Simulation summary

[r2SCAN] Hf4CoP (hafnium cobalt phosphide) (I422): crystallographic density Dx = 12.62 g/cm³, average distance from each atom to its closest neighbor = 2.697 Å, unit cell dimension a = 6.268 Å, cell parameter along the c axis = 5.384 Å, ⟨dNN⟩ (Hf site, 15-fold coordination) = 3.114 Å
[r2SCAN] LiLaSe2 (lithium lanthanum selenide) (P-3m1): crystallographic density Dx = 4.744 g/cm³, average distance from each atom to its closest neighbor = 2.971 Å, unit cell dimension a = 4.211 Å, cell parameter along the c axis = 6.923 Å, ⟨dNN⟩ (Li site, 6-fold coordination) = 2.956 Å
[HSE06] CsVCl6 (cesium vanadium chloride) (F-43m): crystallographic density Dx = 2.333 g/cm³, average distance from each atom to its closest neighbor = 2.430 Å, unit cell dimension a = 10.41 Å
[r2SCAN] RbSc2Cl7 (Cmmm): crystallographic density Dx = 2.660 g/cm³, average distance from each atom to its closest neighbor = 2.647 Å, unit cell dimension a = 8.074 Å, unit-cell edge length b = 13.12 Å, cell parameter along the c axis = 4.990 Å, average Cl-site bond length (first coordination sphere) = 2.799 Å